Simulation summary

Q: What does r2SCAN+rVV10 give for HfO₂:C (3.12 cat%) in the monoclinic P21/c phase (zero external stress, random alloy modelled by one Hf₃₁CO₆₄ SQS) (remark: not checked against measurements)?
A: The bulk modulus (Voigt–Reuss–Hill average) is 203 GPa and the G_VRH is 99 GPa.

Task: estimate the ωB97M-V//r2SCAN+rVV10 result for the reaction [C2H3O2]* + Hf(MeCp)2Me2 → Me* + [C2H3O2]Hf(MeCp)2Me (Hf(MeCp)2Me2 = dimethylbis(methylcyclopentadienyl)hafnium) at a full inhibitor layer of acetic acid (bound by AcOH + OH* → C2H3O2* + H2O; 3.4 per nm²) on a-SiO₂ (4.1 OH/nm²) (slab cell with a surface area of 1.45 nm²) (remark: not checked against measurements; an unconfirmed saddle; one patch of a glass that a learned potential made; the slab has a lower form).
Answer: apparent barrier (transition state vs. separated reactants) 0.46 eV and energy barrier with respect to the adsorbed state 1.44 eV

Q: What does BEEF-vdW on rescaled rev-vdW-DF2 geometries give for O in place of one Si atom 2.7 Å below the Si-terminated hexagonal MoSi2(10-11) surface (O relaxes off the site) (remark: the same calculation in rev-vdW-DF2 missed its lab check on pure metals; metastable, as the impurity lies lower away from the site)?
A: The substitutional formation energy E_f (μ_O from gaseous H₂O minus H₂, μ_Si from bulk solid Si) is 2.39 eV and the impurity segregation energy, E(this site) − E(same site type 4.5 Å deep) is -0.83 eV.

Task: estimate the r2SCAN+rVV10 result for a free-standing (001) film of 6 cation layers cut from polar orthorhombic (Pca21) Hf0.5Zr0.5O2 (polar axis c, Hf and Zr in alternate planes, at +1.5% biaxial strain, bare, faces named by its polarization as cut) (remark: not checked against measurements; the film left that phase as it relaxed, and what it became depends on the search).
Answer: ⟨q_Bader⟩ of cations in cation layer 1 (numbered from the surface that P points to) 2.58 e, ⟨q_Bader⟩ of cations in cation layer 2 (numbered from the surface that P points to) 2.65 e, ⟨q_Bader⟩ of cations in cation layer 3 (numbered from the surface that P points to) 2.66 e, ⟨q_Bader⟩ of cations in cation layer 4 (numbered from the surface that P points to) 2.66 e, ⟨q_Bader⟩ of cations in cation layer 5 (numbered from the surface that P points to) 2.65 e and ⟨q_Bader⟩ of cations in cation layer 6 (numbered from the surface that P points to) 2.58 e